DFT results

hydrogen-terminated silicon (110) surface with one H atom on each topmost Si, reaction Si-H* + GeCl4 → Si-Cl* + GeHCl3, 1.25 nm² cell | r2SCAN+rVV10 | Si-Cl distance at the transition state (a bond that the reaction forms) 2.70 Å | Ge-H distance at the transition state (a bond that the reaction forms) 1.76 Å | Si-H distance at the transition state (a bond that the reaction breaks) 1.67 Å | Ge-Cl distance at the transition state (a bond that the reaction breaks) 2.28 Å | lower bound on the transition state's imaginary frequency 163 cm-1 | zero-point correction to the transition-state energy (relative to the separated reactants) -0.01 eV